Calculated properties

ordered Mg0.25Hg0.25Zn0.5S [P3m1], P3m1 ordered phase, 10% dissimilar pairs
functional: PBE
ΔE relative to the P3m1 ordered structure (20% unlike pairs): -0.165 meV atom⁻¹

In4PAs2Sb [P3m1], P3m1 order with 10% unlike pairs
functional: PBEsol
ΔE relative to the P3m1 ordered structure (20% unlike pairs): -0.228 meV atom⁻¹

ordered HfS0.5SeTe0.5 [P3m1], P3m1 ordered phase, 30% dissimilar pairs
functional: PET-OMAD-S (machine-learned potential)
remark: doubtful: it includes the strain energy of another functional's geometry
ΔE relative to the P3m1 ordered structure (20% unlike pairs): -2.092 meV atom⁻¹

PbGe2SnTe5 [P3m1], P3m1 ordered phase, 10% dissimilar pairs
functional: vdW-DF-cx
remark: doubtful: it includes the strain energy of another functional's geometry
ΔE relative to the P3m1 ordered structure (20% unlike pairs): 4.884 meV atom⁻¹